{"formula": "monoclinic IrV3O9", "sg": "C2/c", "xc": "r²SCAN+U", "energy to create one oxygen vacancy on a crystal facet [eV]": 1.83}
{"formula": "orthorhombic CuMnVO4", "sg": "Cmcm", "xc": "r²SCAN+U", "energy to create one oxygen vacancy on a crystal facet [eV]": 4.79}
{"formula": "hexagonal indium manganite", "sg": "P63cm", "case": "element: O, face: (1 0 0)", "xc": "r²SCAN+U", "energy to create one oxygen vacancy on a crystal facet [eV]": 3.07}
{"formula": "β-magnesium molybdate", "sg": "C2/m", "xc": "r2SCAN meta-GGA", "energy to create one oxygen vacancy on a crystal facet [eV]": 5.24}
{"formula": "Ni2V2O7", "sg": "P21/c", "case": "element: O, face: (1 0 -1)", "xc": "r²SCAN+U", "energy to create one oxygen vacancy on a crystal facet [eV]": 3.61}
{"formula": "monoclinic lithium zinc germanate", "sg": "Pc", "xc": "r2SCAN meta-GGA", "energy to create one oxygen vacancy on a crystal facet [eV]": 3.66}
{"formula": "orthorhombic perovskite ScVO3", "xc": "r²SCAN+U", "energy to create one oxygen vacancy on a crystal facet [eV]": 4.72}
{"formula": "monoclinic LaMoO4", "sg": "C2/c", "xc": "r²SCAN+U", "energy to create one oxygen vacancy on a crystal facet [eV]": 4.16}
{"formula": "BaV10O17", "sg": "C2/c", "xc": "r²SCAN+U", "energy to create one oxygen vacancy on a crystal facet [eV]": 4.14}
{"formula": "MgVO3", "sg": "Cmcm", "case": "element: O, face: (1 0 1)", "xc": "r²SCAN+U", "energy to create one oxygen vacancy on a crystal facet [eV]": 5.42}
{"formula": "TiV2O4", "sg": "P-1", "case": "element: O", "xc": "r²SCAN+U", "energy to create one oxygen vacancy on a crystal facet [eV]": 5.73}
{"formula": "triclinic LiCrMo2O8", "sg": "P-1", "xc": "r²SCAN+U", "energy to create one oxygen vacancy on a crystal facet [eV]": 3.73}
{"formula": "brannerite-type magnesium metavanadate", "sg": "C2/m", "xc": "r2SCAN meta-GGA", "energy to create one oxygen vacancy on a crystal facet [eV]": 3.04}
{"formula": "monoclinic InV3O9", "sg": "C2/c", "case": "element: O, face: (0 1 0)", "xc": "r²SCAN+U", "energy to create one oxygen vacancy on a crystal facet [eV]": 3.21}
{"formula": "beta-gadolinium molybdate", "sg": "P-421m", "xc": "r2SCAN meta-GGA", "energy to create one oxygen vacancy on a crystal facet [eV]": 4.37}
{"formula": "monoclinic Sr2NiUO6", "sg": "P21/c", "xc": "r²SCAN+U", "energy to create one oxygen vacancy on a crystal facet [eV]": 2.86}